DFT results

orthorhombic silver aluminum selenide (Pna2₁)
functional: r2SCAN+SOC
remark: doubtful: it includes the strain energy of another functional's geometry
formation energy: -0.7 eV per atom

rhombohedral BaNi₂Si (R3̄m), (112̄0)-oriented surface, 12.0 Å film
functional: N12
density of states within about 0.2 eV of the Fermi level: 0.670 states/eV per atom

monoclinic Y₄Al₃FeI₄ (Cm)
functional: rev-vdW-DF2
formation energy: -1.0 eV per atom

monoclinic In₃AlPAs₃ (Pm), Cd_Al, 1 in 4
functional: GGA-PBEsol
calculated widest gap near the Fermi level: 0.204 eV
calculated gap between filled and empty levels: 0.000 eV

rhombohedral cesium hexafluoroaurate (R3̄m), (112̄0)-oriented surface, 8.1 Å film
functional: r2SCAN+rVV10
ionization energy: 9.2 eV

monoclinic Hf₃TiSe₈ (P2/m), atomically thin sheet, 2 layers
functional: HSE06+D3
calculated smallest direct gap: 0.803 eV

TiVAs (P4/nmm), (100) surface, 8.9 Å film
functional: SOGGA
work function: 4.0 eV

tetragonal Y₅Te (P4/mmm)
functional: HSE
density of states within about 0.4 eV of the Fermi level: 1.131 states/eV per atom

rhombohedral Mg₂Zn₃STe₄ (R3m), (112̄0)-oriented surface, 6.4 Å film
functional: LDA
electron affinity: 3.4 eV

tetragonal Mg₃ScNi₄ (P4/mmm), neutral V_Mg (next to 5 Mg, 8 Ni and 1 Sc), 32-atom cell, from the pure elements
functional: MS-B86bl
remark: doubtful: it includes the strain energy of another functional's geometry
formation energy: 2.2 eV

Mg2GaIn3O8 (R3m)
functional: RS-DDH
onset of strong absorption (10 per μm): 5.010 eV
reflectance at 589 nm: 8.533 %
refractive index at 589 nm: 1.825
extinction coefficient at 589 nm: 0.000
refractive index at 193 nm: 2.001
extinction coefficient at 193 nm: 0.366

orthorhombic CdHgOSe (Pca2₁), (100)-oriented surface, 13.4 Å film
functional: HSE
calculated smallest direct gap: 1.020 eV